Computed values

LaThPN4 (P21/m) by an optimally tuned hybrid (PBE-based) -> tuned fraction of short-range exact exchange 19.8 %, WF spread Ω for the orbital used to tune the hybrid 2.03 Å²
tetragonal cadmium indium selenide (I4̄2m) by an optimally tuned hybrid (PBE-based) -> tuned fraction of short-range exact exchange 30.3 %, WF spread Ω for the orbital used to tune the hybrid 2.72 Å²